crystal & system & method & remark & result \\
\hline
clean Mo(110) & C atom (bonded to H and 2 C, and to 3 Mo of the surface) of intact adsorbed Ru(EtCp)2, coverage 0.89 per nm² & RPBE ΔSCF on r²SCAN+rVV10 geometries & not checked against measurements; partly dissociated, with a bond stretched by over 18% & ΔEB(C 1s) after adding the work function Φ of the adsorbate-free surface, relative to C bound to H, 2 C and Ru in gaseous (EtCp)2Ru (1.43, 1.43 and 2.18 Å from its non-H neighbors) -0.84 eV \\
bare Co(0001) & C atom (bonded to 2 H, C and Ga; C-C 1.52 Å, C-Ga 2.00 Å) of intact adsorbed GaEt3, coverage 1.19 per nm² & r²SCAN ΔSCF on r²SCAN+rVV10 geometries & not checked against measurements; at best metastable, as a reacted form is lower & core-level C 1s binding-energy shift (relative to C bonded to 2 H, C and Ga in gaseous GaEt3, after adding the adsorbate-free surface's work function) -1.25 eV; initial-state part of the C 1s shift (relative to C bonded to 2 H, C and Ga in gaseous GaEt3, after adding the adsorbate-free surface's work function) 0.89 eV; final-state (screening) part of the C 1s shift (relative to C bonded to 2 H, C and Ga in gaseous GaEt3, after adding the adsorbate-free surface's work function) -2.14 eV \\